DFT results

h-tungsten(VI) oxide (space group P6<sub>3</sub>/mcm, No. 193), Cl incorporated on the O sublattice (Cl<sub>O</sub>) (next to 1 W), substitution level 1/18
functional: rVV10
remark: doubtful: it includes the strain energy of another functional's geometry
ΔE<sub>sub</sub>: 1.81 eV

ordered ZnS<sub>0.5</sub>Se<sub>0.25</sub>Te<sub>0.25</sub> (space group I-4, No. 82), As incorporated on the Se sublattice (As<sub>Se</sub>), substitution level 1/5
functional: PET-OMat-S+D3(BJ) (machine-learned potential)
ΔE<sub>sub</sub>: 1.61 eV